DFT results

crystal  space group  system  functional  result
Cl₂Hg₃Te₂  I2₁3  -  PET-MAD-S 1.6 (machine-learned potential)  ΔE_f -0.54 eV per atom
ordered LaIn₀.₅Ga₀.₅  P4/mmm  -  SCAN  mean atomic volume 28.7 Å^3/atom
Ag₂CuIn  I4/mmm  -  r2SCAN+rVV10  calculated band-gap energy 0.00 eV
CaCdI₆Sr  P312  -  PET-OMat-S+D3(BJ) (machine-learned potential)  mean atomic volume 40.1 Å^3/atom
IK₂O₆Y  Fm3̄m  +2% (001) biaxial strain  r²SCAN  calculated band-gap energy 2.80 eV
In₂Lu₂S  R3̄m  -  HISS  mean atomic volume 24.7 Å^3/atom
HfAg5  P4/mmm  +1% biaxial strain in the (001) plane  PBEsol  mean atomic volume 17.4 Å^3/atom
Be₆S₂Se₅Zn  R3m  -  PBE0  calculated smallest direct gap 4.470 eV